Simulation summary

## Lu2ZnSe4 (Pnma)
HSE06 results
calculated E$_g$: 2.7 eV

## Ag2MgGeO4 (I-4)
r²SCAN results
calculated E$_g$: 0.8 eV

## GdCuHg$_7$Cd$_3$Te$_4$Se$_8$ (P1)
HSE06 results
calculated E$_g$: 0.7 eV

## HgInGaS$_4$ (I$\bar{4}$)
HSE06+D3 results
calculated E$_g$: 2.5 eV
lab value: HgInGaS4 (hexagonal): band gap 2.3 eV

## Y$_{16}$Pt$_7$Ge$_8$ (Pm)
GGA-PBEsol results
calculated E$_g$: 0.0 eV

## MgBe8C3N2 (P-3m1)
HSE06 results
calculated E$_g$: 2.5 eV

## LaY$_{35}$UMo$_5$O$_{72}$ (P1)
HSE06 results
calculated E$_g$: 3.2 eV

## LaYS$_4$ (P2$_1$)
G0W0 with spin-orbit coupling results
calculated E$_g$: 1.2 eV

## Ba$_8$Ta$_{15}$TcO$_{47}$F (P1)
HSE06 results
calculated E$_g$: 3.7 eV

## Y$_2$IrGe$_2$ (C2/m)
r²SCAN results
calculated E$_g$: 0.0 eV

## Ni$_5$RuAl$_3$Te (P4/nmm)
HSE06 results
calculated E$_g$: 0.0 eV

## Li$_2$CoN (P6/mmm)
r²SCAN results
calculated E$_g$: 0.0 eV

## Na$_3$Li(C$_2$O$_4$)$_2$ (P1)
HSE06 results
calculated E$_g$: 5.1 eV

## Na$_{15}$Al$_{17}$Se$_{32}$ (P1)
r²SCAN results
calculated E$_g$: 2.0 eV

## Hg2Zn2Se3S (C2)
DD-r2SCANH with spin-orbit coupling results
calculated E$_g$: 1.2 eV

## TlGaTi$_4$O$_{10}$ (I4/m)
HSE06 results
calculated E$_g$: 3.6 eV

## Ba2Ac2GeSe2S (Pmma)
r²SCAN results
calculated E$_g$: 0.0 eV

## K$_2$Na$_4$Sr$_{12}$O$_{15}$ (P$\bar{3}$m1)
HSE06 results
calculated E$_g$: 2.1 eV

## titanium diphosphide (TiP$_2$) (Pnma)
r²SCAN results
calculated E$_g$: 0.0 eV

## BeAl$_{15}$Hf$_7$VO$_{40}$ (P1)
r2SCAN0 results
calculated E$_g$: 4.6 eV

## lithium niobite (LiNbO$_2$) (P$\bar{6}$m2)
HSE06 results
calculated E$_g$: 2.2 eV

## BaSrInO$_3$Cl (P4/nmm)
HSE06 results
calculated E$_g$: 3.8 eV

## Cs3Ti10O10N5 (C2/m)
r²SCAN results
calculated E$_g$: 0.0 eV

## BeIn$_2$SiS$_4$ (P2/c)
r²SCAN results
calculated E$_g$: 1.8 eV